First-principles data

According to r2SCAN+rVV10, a surface Ni atom (bonded to 6 Al and 4 Ni, and to Ti of the adsorbate; 0.3 Å below the adsorbate-free surface's top heavy atom) beside intact adsorbed Ti(OMe)4 on clean NiAl(110) (coverage = 1.08/nm2) has a minimum Ni–Al bond length of 2.34 angstrom, a maximum bond distance r_max(Ni–Al) of 2.61 angstrom, a minimum bond distance r_min(Ni–Ni) of 2.69 angstrom, a largest bonded Ni–Ni distance of 3.06 angstrom and a d(Ni–Ti_ads) of 2.29 angstrom.